Calculated properties

compound	symmetry	theory	ε2^inter(0.5 eV)	ε2^inter(0.75 eV)	ε2^inter(1 eV)	ε2^inter(1.25 eV)	ε2^inter(1.5 eV)	ε2^inter(2 eV)
Au5Pd6Pt	Cmmm, orthorhombic	DFT (r2SCAN)	75	49	37	29	24	16